Calculated properties

Task: estimate the r2SCAN+rVV10 on rescaled r2SCAN geometries result for a neutral Ti vacancy in RuTi [Pm-3m] (removed Ti referred to the pure element) (remark: not checked against measurements).
Answer: defect formation energy 4.0 eV

Task: estimate the RPBE on rescaled r2SCAN geometries result for a neutral C vacancy in Mo2C [Pbcn] (removed C referred to the pure element) (remark: not checked against measurements).
Answer: defect formation energy 1.0 eV

Task: estimate the PBEsol on rescaled r2SCAN geometries result for a neutral missing cobalt atom in cubic CoSi (cobalt monosilicide) [No. 198] (with pure cobalt as the reservoir for the removed atom) (remark: not checked against measurements).
Answer: defect formation energy 1.6 eV

Task: estimate the r2SCAN+rVV10 on rescaled r2SCAN geometries result for a neutral Si vacancy in TiSi [Pnma] (removed Si referred to the pure element) (remark: not checked against measurements).
Answer: defect formation energy 2.9 eV

Task: estimate the PBEsol on rescaled r2SCAN geometries result for a neutral missing niobium atom in trigonal Nb2N (diniobium nitride) [No. 162] (with pure niobium as the reservoir for the removed atom) (remark: not checked against measurements).
Answer: defect formation energy 3.2 eV

Q: What does r2SCAN meta-GGA give for a neutral missing aluminum atom in cubic Al1 Os1 [No. 221] (reconstructed geometry, one Os leaves its site to form an antisite Os_Al, μ_Al = μ(pure Al)) (remark: not checked against measurements)?
A: The defect formation energy is 3.2 eV.

Task: estimate the r2SCAN meta-GGA result for a neutral missing aluminum atom in tetragonal TiAl3 (titanium trialuminide) [No. 139] (lowest-energy Al site, referenced to elemental Al) (remark: not checked against measurements).
Answer: defect formation energy 2.5 eV

Task: estimate the PBEsol on rescaled r2SCAN geometries result for a neutral C vacancy in HfC [Fm-3m] (removed C referred to the pure element) (remark: not checked against measurements).
Answer: defect formation energy 1.2 eV

Task: estimate the r2SCAN meta-GGA result for a neutral Ni vacancy in Ni3Al [Pm-3m] (removed Ni referred to the pure element) (remark: not checked against measurements; run without spin, though r2SCAN would give the crystal moments).
Answer: defect formation energy 1.7 eV

Task: estimate the r2SCAN meta-GGA result for a neutral Si vacancy in IrSi [Pnma] (removed Si referred to the pure element) (remark: not checked against measurements).
Answer: defect formation energy 3.5 eV

Task: estimate the PBEsol on rescaled r2SCAN geometries result for a neutral missing tungsten atom in hexagonal WC (tungsten carbide) [No. 187] (with pure tungsten as the reservoir for the removed atom) (remark: not checked against measurements).
Answer: defect formation energy 6.7 eV

Task: estimate the r2SCAN meta-GGA result for a neutral missing tungsten atom in tetragonal WSi2 (tungsten disilicide) [No. 139] (with pure tungsten as the reservoir for the removed atom) (remark: not checked against measurements; vacancy energies converge slowly with the cell's size in this crystal).
Answer: defect formation energy 3.2 eV

Task: estimate the PBEsol on rescaled r2SCAN geometries result for a neutral missing carbon atom in hexagonal Al1 C1 Ta2 [No. 194] (with pure carbon as the reservoir for the removed atom) (remark: not checked against measurements).
Answer: defect formation energy 2.3 eV

Task: estimate the r2SCAN meta-GGA result for a neutral missing ruthenium atom in cubic RuAl (ruthenium aluminide) [No. 221] (with pure ruthenium as the reservoir for the removed atom) (remark: not checked against measurements).
Answer: defect formation energy 1.8 eV